Computed values

crystal; symmetry; system; theory; remark; result; experiment
Sn3Ge20; Pm-3n; -; r2SCAN+rVV10; -; net spin moment 0.00 μB/atom; -
orthorhombic Ni2RhGe3 (nickel rhodium germanide); Cmmm; (131) surface plane, non-spin-polarized; DFT-r2SCAN; -; specific surface energy 1.33 J/m2; -
Ag2Te2Se; R-3m; -; RPBE; +0.05 eV and −0.02 eV on other faces; energy of hydrogen adsorption with the revised Perdew–Burke–Ernzerhof (RPBE) functional -0.55 eV; -
orthorhombic Sr5GeTe3; Cmcm; -; DFT-HSE06; -; "calculated direct band gap 0.74 eV; calculated SOC-corrected band gap 0.62 eV"; -
trigonal Ni2Si (nickel silicide); P-3m1; -; DFT-r2SCAN; -; E_f -0.40 eV atom⁻¹; Ni2Si (anti-PbCl2 type, low-temperature form, Pnma): formation enthalpy = -132 kJ/mol (298 K)
tetragonal Zr2Ir intermetallic; I4/mcm; (321) surface plane; DFT-r2SCAN; -; specific surface energy 1.99 J/m2; -
triclinic CuGe12Si16P3; P1; -; r2SCAN+rVV10; -; net spin moment 0.00 μB/atom; -
Cd(SH)Cl; P63mc; -; G0W0 with spin-orbit coupling; -; calculated electronic band gap 4.35 eV; -
orthorhombic PtIn3 intermetallic; Cmcm; -; DFT-r2SCAN; -; bulk modulus K 89 GPa; -
IrSiAsP; P21/c; -; DFT-r2SCAN; -; E_f -0.43 eV atom⁻¹; -
rhombohedral CaPaBi2 intermetallic; R-3m; -; DFT-r2SCAN; -; calculated electronic band gap 0.24 eV; -
tetragonal HfSiS; P4/nmm; -; DFT-r2SCAN; -; E_f -1.26 eV atom⁻¹; -
tetragonal ThRuC2 (thorium ruthenium carbide); P4_1; (110) surface plane; DFT-r2SCAN; -; electron work function 3.08 eV; -
RaBa23Bi15O60(NO4); R3m; -; DFT-HSE06; -; calculated electronic band gap 2.07 eV; -
monoclinic LuHfTaO6 (lutetium hafnium tantalum oxide); P2_1/c; -; DFT-HSE06; without LO-TO splitting; highest Γ-point phonon frequency 837 cm⁻¹; -
HfTaN3; R3c; -; HSE06 with spin-orbit coupling; -; "difference between the direct and fundamental band gaps (HSE06+SOC) 0.00 eV; HSE06 energy gap without minus with spin-orbit interaction 0.04 eV"; -